Calculated properties

DFT-r2SCAN gives polar orthorhombic Hf0.5Zr0.5O2 (space group 29) with cation-site Gd at 6.25% and compensating O vacancies on 1.56% of the O sublattice (clamped to the polar phase's (111) plane at 0% biaxial strain, in its own lowest orientation, one quasi-random Hf15Zr15Gd2O63 cell) (remark: not checked against measurements) a minimum pseudocubic lattice parameter of 5.074 angstrom, a middle pseudocubic lattice parameter of 5.116 angstrom and a longest pseudocubic lattice constant of 5.278 angstrom.
DFT-PBEsol gives tetragonal (P42/nmc) HfO2 (clamped to the polar phase's (011) plane at -1% biaxial strain, in its own lowest orientation) (remark: not checked against measurements; the tetragonal cell is distorted, and is tetragonal only on average) a minimum pseudocubic lattice parameter of 5.093 angstrom, a middle pseudocubic lattice parameter of 5.093 angstrom and a longest pseudocubic lattice constant of 5.176 angstrom.
DFT-r2SCAN predicts that La/F co-substituted tetragonal ZrO2 of space group P42/nmc, with La on 3.12% of cation sites and F on 1.56% of anion sites (stress-free, one quasi-random Zr31LaO63F cell) (remark: not checked against measurements) has a minimum pseudocubic lattice parameter of 5.114 angstrom, a middle pseudocubic lattice parameter of 5.117 angstrom and a longest pseudocubic lattice constant of 5.250 angstrom.
r2SCAN+rVV10 predicts that O-deficient, Sm-doped monoclinic HfO2 (P21/c), 18.8% of cation sites holding Sm and 4.69% of O sites empty for charge neutrality (stress-free, one quasi-random Hf26Sm6O61 cell) (remark: not checked against measurements) has a minimum pseudocubic lattice parameter of 5.198 angstrom, a middle pseudocubic lattice parameter of 5.214 angstrom and a longest pseudocubic lattice constant of 5.333 angstrom.
DFT-HSE06 gives m-phase Hf0.5Zr0.5O2 (P21/c) containing gallium at 12.5% and tantalum at 12.5% of all cations (stress-free, one quasi-random Hf12Zr12Ga4Ta4O64 cell) (remark: not checked against measurements) a minimum pseudocubic lattice parameter of 5.088 angstrom, a middle pseudocubic lattice parameter of 5.099 angstrom and a longest pseudocubic lattice constant of 5.315 angstrom.
DFT-PBEsol gives antipolar orthorhombic (Pbca) Hf0.5Zr0.5O2 with Dy on 18.8% of the cation sites and compensating vacancies on 4.69% of the O sites (stress-free, one quasi-random Hf13Zr13Dy6O61 cell) (remark: not checked against measurements; the antipolar phase is strongly distorted; a more distorted form of the stress-free antipolar phase is lower) a minimum pseudocubic lattice parameter of 5.094 angstrom, a middle pseudocubic lattice parameter of 5.140 angstrom and a longest pseudocubic lattice constant of 5.216 angstrom.
DFT (LDA) predicts that the tetragonal polymorph of ZrO2 (P42/nmc) with silicon replacing 6.25% of the host cations (clamped to the polar phase's (111) plane at -3% biaxial strain, in its own lowest orientation, one quasi-random Zr30Si2O64 cell) (remark: not checked against measurements; the tetragonal cell is distorted, and is tetragonal only on average) has a minimum pseudocubic lattice parameter of 4.999 angstrom, a middle pseudocubic lattice parameter of 5.004 angstrom and a longest pseudocubic lattice constant of 5.160 angstrom.
DFT-r2SCAN gives ZrO2, antipolar o-phase (Pbca), Sn on 3.12% of cation sites, 1.56% of O sites vacant and uncompensated (stress-free, one quasi-random Zr31SnO63 cell) (remark: not checked against measurements) a minimum pseudocubic lattice parameter of 5.036 angstrom, a middle pseudocubic lattice parameter of 5.111 angstrom and a longest pseudocubic lattice constant of 5.278 angstrom.
DFT-r2SCAN gives tetragonal-phase ZrO2 with space group P42/nmc (clamped to the polar phase's (011) plane at +1% biaxial strain, in its own lowest orientation) (remark: not checked against measurements) a minimum pseudocubic lattice parameter of 5.092 angstrom, a middle pseudocubic lattice parameter of 5.092 angstrom and a longest pseudocubic lattice constant of 5.339 angstrom.
DFT-PBEsol predicts that polar orthorhombic ZrO2 (space group 29) with cation-site Ca at 3.12% and compensating O vacancies on 1.56% of the O sublattice (clamped to the polar phase's (001) plane at -1% biaxial strain, in its own lowest orientation, one quasi-random Zr31CaO63 cell) (remark: not checked against measurements) has a minimum pseudocubic lattice parameter of 5.004 angstrom, a middle pseudocubic lattice parameter of 5.125 angstrom and a longest pseudocubic lattice constant of 5.206 angstrom.
DFT (LDA) gives Y-doped tetragonal (P42/nmc) ZrO2 with Y on 6.25% of cation sites and compensating vacancies on 1.56% of O sites (clamped to the polar phase's (001) plane at +1% biaxial strain, in its own lowest orientation, one quasi-random Zr30Y2O63 cell) (remark: not checked against measurements) a minimum pseudocubic lattice parameter of 5.012 angstrom, a middle pseudocubic lattice parameter of 5.082 angstrom and a longest pseudocubic lattice constant of 5.273 angstrom.
r2SCAN+rVV10 predicts that O-deficient, La-doped monoclinic Hf0.5Zr0.5O2 (P21/c), 12.5% of cation sites holding La and 3.12% of O sites empty for charge neutrality (clamped to the polar phase's (111) plane at +2% biaxial strain, in its own lowest orientation, one quasi-random Hf14Zr14La4O62 cell) (remark: not checked against measurements) has a minimum pseudocubic lattice parameter of 5.059 angstrom, a middle pseudocubic lattice parameter of 5.196 angstrom and a longest pseudocubic lattice constant of 5.361 angstrom.